Calculated properties

SnPbSe2, neutral lead antisite on the tin site in a sheet, 36-atom cell
functional: rVV10
theoretical widest band gap in the vicinity of the Fermi level: 0.206 eV
theoretical energy of the lowest unoccupied state relative to the highest occupied state: 0.206 eV

Lu2O2Se in P63/mmc, neutral O interstitial, 30-atom cell
functional: hybrid DFT (HSE06)
theoretical widest band gap in the vicinity of the Fermi level: 2.431 eV
theoretical energy of the lowest unoccupied state relative to the highest occupied state: 2.431 eV

MnS2O6F2 in P-3
functional: hybrid DFT (HSE06)
theoretical widest band gap in the vicinity of the Fermi level: 6.135 eV
theoretical energy of the lowest unoccupied state relative to the highest occupied state: 6.135 eV
largest local magnetic moment (spin contribution): 4.473 μ_B

β-tellurium(I) iodide, neutral iodine antisite on the tellurium site (3-fold site), 24-atom cell
functional: r²SCAN+D4+SOC
theoretical widest band gap in the vicinity of the Fermi level: 0.536 eV
theoretical energy of the lowest unoccupied state relative to the highest occupied state: 0.000 eV
lab value: undoped TeI (β, C2/m): band gap 0.78 eV (single crystal, thermal gap from conductivity, electrical conductivity vs temperature)

BiSb5Se6Te3 in No. 1
functional: HSE06+D3(BJ)
theoretical widest band gap in the vicinity of the Fermi level: 0.828 eV
theoretical energy of the lowest unoccupied state relative to the highest occupied state: 0.828 eV

Li10C19PO20 in No. 8
functional: r²SCAN+D3(BJ)
remark: doubtful: it relaxed to a cell whose proportions differ from the given one's by over 8%
theoretical widest band gap in the vicinity of the Fermi level: 1.161 eV
theoretical energy of the lowest unoccupied state relative to the highest occupied state: 1.161 eV

TaLaBa2O6 in No. 148, potassium at the lanthanum position, 1 in 4
functional: HISS
theoretical widest band gap in the vicinity of the Fermi level: 4.978 eV
theoretical energy of the lowest unoccupied state relative to the highest occupied state: 0.000 eV
net spin magnetization integrated over the cell: 2 μ_B
largest local magnetic moment (spin contribution): 0.201 μ_B

ferroelectric lithium metatantalate in No. 161, zinc at the tantalum position, 1 in 8
functional: DFT (r2SCAN)
theoretical widest band gap in the vicinity of the Fermi level: 2.667 eV
theoretical energy of the lowest unoccupied state relative to the highest occupied state: 0.500 eV
lab value: undoped LiTaO3 (R3c): band gap 4.7 eV

ordered Zr0.5Ti0.5I2, neutral vacancy on the iodine sublattice (site 2 of 4) in a sheet, 36-atom cell
functional: DFT-PBEsol
remark: doubtful: the cells may be in different spin or electronic states, so their differences needn't come from the stated change
theoretical widest band gap in the vicinity of the Fermi level: 0.273 eV

MoTe2 (molybdenum(IV) telluride) in No. 187, arsenic at the tellurium position (site 2 of 3), 4.17% As
functional: HSE12s
remark: doubtful: the moment doesn't fit the electron count, so bands are partly filled on this k-mesh
theoretical widest band gap in the vicinity of the Fermi level: 0.821 eV
theoretical energy of the lowest unoccupied state relative to the highest occupied state: 0.000 eV
net spin magnetization integrated over the cell: 0.500 μ_B
largest local magnetic moment (spin contribution): 0.214 μ_B
lab value: undoped MoTe2 (2H): band gap 1.0 eV (approximate value)

Cd6STe5 in No. 156, neutral vacancy on the cadmium sublattice (site 1 of 6), 36-atom cell
functional: hybrid DFT (HSE06)
theoretical widest band gap in the vicinity of the Fermi level: 1.636 eV
theoretical energy of the lowest unoccupied state relative to the highest occupied state: 0.000 eV
net spin magnetization integrated over the cell: 0.000 μ_B
largest local magnetic moment (spin contribution): 0.000 μ_B

spinel zinc gallium oxide in No. 227, hafnium at the zinc position, 12.5% Hf
functional: hybrid DFT (HSE06)
theoretical widest band gap in the vicinity of the Fermi level: 3.844 eV
theoretical energy of the lowest unoccupied state relative to the highest occupied state: 0.000 eV

VMoO5 (vanadyl molybdate) in No. 85, chromium at the vanadium position, 1 in 4
functional: hybrid DFT (HSE06)
remark: doubtful
theoretical widest band gap in the vicinity of the Fermi level: 2.091 eV
lab value: undoped VMoO5 (P4/n): optical gap 0.9 eV (direct allowed plot, lower of two edges, photoacoustic spectroscopy)

LN-type zinc tin trioxide, bromine at the oxygen position, 1 in 24
functional: hybrid DFT (HSE06)
theoretical widest band gap in the vicinity of the Fermi level: 2.419 eV
theoretical energy of the lowest unoccupied state relative to the highest occupied state: 0.000 eV
lab value: undoped ZnSnO3 (R3c): band gap 3.4 eV

PbO2 (plumbic oxide) in No. 58, sulfur at the oxygen position, 1 in 16
functional: hybrid DFT (HSE06)
theoretical widest band gap in the vicinity of the Fermi level: 0.406 eV
theoretical energy of the lowest unoccupied state relative to the highest occupied state: 0.406 eV
lab value: undoped PbO2 (β, P42/mnm): optical gap 1.7 eV

Ag2CdSnS4 in I-42m
functional: RS-DDH
theoretical widest band gap in the vicinity of the Fermi level: 1.345 eV
theoretical energy of the lowest unoccupied state relative to the highest occupied state: 1.345 eV